Simulation summary

FePt2Ni in Pmmm
functional: rVV10
density of states within about 0.2 eV of the Fermi level: 1.124 states/eV per atom
mean Fermi velocity: 2.951 10⁵ m/s
spin polarisation near the Fermi level: -43.90 %
largest spin moment on one atom: 3.046 μB
magnetocrystalline anisotropy (positive for an easy axis): -0.413 meV/atom
magnetocrystalline anisotropy per volume (positive for an easy axis): -4.713 MJ/m³

TiC in P63/mmc
functional: rSCAN
remark: doubtful: it includes the strain energy of another functional's geometry
energy relative to the rocksalt structure: 456.4 meV/atom

Ti4CoCu3 in I4mm
functional: EAM (force field)
remark: without LO-TO splitting
highest zone-center phonon frequency: 283 cm⁻¹

Ag2HgSnS3Se in P1
functional: PBEsol
energy relative to the Cm order: -3.223 meV/atom

BiCuHf2N4 in Cmcm
functional: WC
volume: 12.7 Å³ per atom

GaIn3AlN5 in R3m
functional: SevenNet-0 (machine-learned potential)
elastic constant C44: 48.96 GPa
Poisson's ratio (Hill average): 0.312
Vickers hardness (empirical estimate): 9.010 GPa
longitudinal speed of sound in a polycrystal: 6.012 km/s
transverse speed of sound in a polycrystal: 3.145 km/s
elastic Debye temperature: 433.9 K

ordered PbSe0.5Te0.5 in R-3m
functional: GFN1-xTB (tight binding)
volume: 27.9 Å³ per atom

C16H11IO in P1
functional: r²SCAN+D3(BJ)
density: 1.824 g/cm³
mean distance to the nearest neighbour: 1.181 Å
lattice constant a: 3.995 Å
lattice constant b: 6.472 Å
lattice constant c: 12.66 Å
mean distance from the I site to its first shell of neighbours: 2.095 Å

Fe6Al2N in P4/mmm
functional: LDA
computed band gap: 0.00 eV

Pt2NiCuAl6 in P3m1
functional: r²SCAN
density: 7.439 g/cm³
mean distance to the nearest neighbour: 2.460 Å
lattice constant a: 4.141 Å
lattice constant c: 10.14 Å
mean distance from the Cu site to its 11 nearest neighbours: 2.611 Å

WAs in Pnma
functional: PBEsol
volume: 16.0 Å³ per atom

Fe3AlN4 in R3m, +2.4% biaxial strain in the (0001) plane
functional: TPSS
density of states within about 0.2 eV of the Fermi level: 0.558 states/eV per atom
spin polarisation near the Fermi level: -5.83 %
largest spin moment on one atom: 0.120 μB